According to DFT (r2SCAN), TaVPd2Si4 (space group P4/mmm, No. 123) has a mean density of states in a window of roughly ±0.2 eV centred on E_F of 0.506 states/eV per atom. According to vdW-DF3-opt1, Pd (palladium) (space group Fm-3m, No. 225) (uniaxially strained by +1.2% along [110]) has a mean density of states in a window of roughly ±0.2 eV centred on E_F of 2.252 states/eV per atom and an average v_F of 2.875 10⁵ m/s. According to vdW-DF3-opt2, SrIr2As2 (space group I4/mmm) has a mean density of states in a window of roughly ±0.2 eV centred on E_F of 0.432 states/eV per atom. At the DFT (r2SCAN) level, BP (boron phosphide) (space group P6_3/mmc, No. 194) (P = 2 GPa) shows a mean density of states in a window of roughly ±0.2 eV centred on E_F of 0.250 states/eV per atom and an average v_F of 11.21 10⁵ m/s. At the r2SCAN+rVV10+SOC level, Sc2TeS (space group R-3m) shows a mean density of states in a window of roughly ±0.2 eV centred on E_F of 0.442 states/eV per atom and an average v_F of 2.888 10⁵ m/s. At the TPSS level, Co2WSi6 (space group C222, No. 21) shows a mean density of states in a window of roughly ±0.2 eV centred on E_F of 0.736 states/eV per atom. According to DFT (r2SCAN), Co2AlSi (space group Fm-3m) (+1.6% biaxial strain in the (110) plane) has a mean density of states in a window of roughly ±0.2 eV centred on E_F of 0.257 states/eV per atom, an average v_F of 7.064 10⁵ m/s, a spin polarisation in the vicinity of the Fermi level of 52.57 %, a maximum atom-resolved spin moment of 0.753 Bohr magnetons, an E_strained − E_unstrained of 6.965 meV per atom and a mean in-plane stress σ_∥ (positive = tensile) of 6.251 GPa. At the TM level, HfVW (space group P3m1) (on the lattice of TiVW) shows a mean density of states in a window of roughly ±0.2 eV centred on E_F of 1.086 states/eV per atom and an average v_F of 3.338 10⁵ m/s.